DFT results

Within DFT-HSE06, the vacancy-hydrogen pair (V(Zn)–H(i)) in monoclinic InGaZnO4 (space group P2/m) (Ga and Zn ordered in rows, charge 0, spin 1/2, about C1 symmetry, nucleus: H with 1 O at 0.98 Å, part of the defect, 2.29 Å from the atom with the most spin) (remark: this charge is never the stable one) is found to have a weakest principal component of the ¹H hyperfine interaction of -4.01 MHz, a median-magnitude eigenvalue of A(¹H) of -5.92 MHz and a strongest principal component of the ¹H hyperfine interaction of 10.2 MHz.
La on Hf's site next to interstitial H in monoclinic HfO2 (space group P21/c) (charge +1, spin 1/2, about C1 symmetry, nucleus: H with 1 O at 0.98 Å, 1 Hf at 2.33 Å and 1 La at 2.85 Å, part of the defect, 3.95 Å from the atom with the most spin) was studied in DFT-HSE06, where its weakest principal component of the ¹H hyperfine interaction equals -0.81 MHz, its median-magnitude eigenvalue of A(¹H) equals -0.98 MHz and its strongest principal component of the ¹H hyperfine interaction equals 1.71 MHz.
Within DFT-HSE06, the nitrogen-hydrogen pair (N(O)–H(i)) in α-Al2O3 (charge -1, spin 1/2, about C1 symmetry, nucleus: H with 2 Al at 1.93 to 1.96 Å and 6 O at 2.02 to 2.04 Å, part of the defect and with the most spin) (remark: this charge is never the stable one) is found to have a weakest principal component of the ¹H hyperfine interaction of 1409 MHz, a median-magnitude eigenvalue of A(¹H) of 1410 MHz and a strongest principal component of the ¹H hyperfine interaction of 1434 MHz.